Calculated properties

r2SCAN+U gives zirconium titanium oxide (Zr4TiO5) [No. 157] a maximum local magnetic moment of 0.82 Bohr magnetons, a volume magnetization μ0M of 0.00 T and an energy gain of the FM state over the most stable alternative spin configuration of -96 meV per magnetic atom. r²SCAN gives the (10-10) surface plane of Fe-Zn compound FeZn3 [No. 194] an E_surf of 1.11 J/m^2.